{"formula": "gas-phase electron-impact dissociative ionization IrFCl3 + e⁻ → Cl⁺ + IrFCl2 + 2e⁻", "xc": "r2SCAN-D4//ωB97X-D3(BJ)", "remark": "not checked against measurements", "thermochemical threshold energy at 0 K [eV]": 15.87}
{"formula": "formation of the GaCl(OCH2CF3)⁺/Cl⁻ ion pair (cation rearranged) in electron collisions with free GaCl2(OCH2CF3) molecules", "xc": "ωB97M-V//ωB97X-D3(BJ)", "remark": "not checked against measurements", "thermochemical threshold energy at 0 K [eV]": 8.18}
{"formula": "gas-phase dissociative ionization e⁻ + Si(OEt)2 → Si(OEt)⁺ + OEt + 2 e⁻", "xc": "B2GP-PLYP-D3(BJ)//ωB97X-D3(BJ)", "remark": "not checked against measurements; a structure keeps a stray imaginary mode", "thermochemical threshold energy at 0 K [eV]": 10.78}
{"formula": "gas-phase ion-pair formation e⁻ + TiCpF3 → TiF3⁻ + Cp⁺ + e⁻", "xc": "B2GP-PLYP-D3(BJ)//ωB97X-D3(BJ)", "remark": "not checked against measurements", "thermochemical threshold energy at 0 K [eV]": 10.54}
{"formula": "gas-phase electron-impact dissociative ionization MoO2ClI + e⁻ → O⁺ + MoOClI + 2e⁻", "xc": "CCSD(T)//ωB97X-D3(BJ)", "remark": "not checked against measurements; a large triples correction", "thermochemical threshold energy at 0 K [eV]": 19.65}
{"formula": "the gas-phase dissociative ionization e⁻ + Fe(CO)2(NO) → Fe(CO)(NO)⁺ + CO + 2 e⁻", "xc": "r2SCAN-D4//ωB97X-D3(BJ)", "remark": "not checked against measurements; a ground state's spin is unsure", "thermochemical threshold energy at 0 K [eV]": 9.31}
{"formula": "gas-phase dissociative electron attachment e⁻ + HfCl4(OMe2) → HfCl3(OMe2) + Cl⁻", "xc": "B2GP-PLYP-D3(BJ)//ωB97X-D3(BJ)", "remark": "not checked against measurements", "thermochemical threshold energy at 0 K [eV]": 1.67}
{"formula": "gas-phase ion-pair formation e⁻ + MoO2(OMe)2 → MoO(OMe)2⁺ + O⁻ + e⁻", "xc": "B2GP-PLYP-D3(BJ)//ωB97X-D3(BJ)", "remark": "not checked against measurements", "thermochemical threshold energy at 0 K [eV]": 12.44}
{"formula": "electron-induced dipolar dissociation of gaseous ZrBr3 into Br⁻ and ZrBr2⁺", "xc": "CCSD(T)//ωB97X-D3(BJ)", "remark": "not checked against measurements", "thermochemical threshold energy at 0 K [eV]": 8.49}
{"formula": "gas-phase dissociative electron attachment e⁻ + Cu(acac)2 → Cu(acac) + acac⁻", "case": "acac: acetylacetonato", "xc": "ωB97M-V//ωB97X-D3(BJ)", "remark": "not checked against measurements", "thermochemical threshold energy at 0 K [eV]": 0.31}
{"formula": "electron-impact cracking of ClCO gas to CCl⁺ + O + 2e⁻", "xc": "r2SCAN-D4//ωB97X-D3(BJ)", "remark": "not checked against measurements", "thermochemical threshold energy at 0 K [eV]": 16.50}
{"formula": "the gas-phase ion-pair formation e⁻ + BMeI2 → BMeI⁺ + I⁻ + e⁻", "xc": "r2SCAN-D4//ωB97X-D3(BJ)", "remark": "not checked against measurements", "thermochemical threshold energy at 0 K [eV]": 6.99}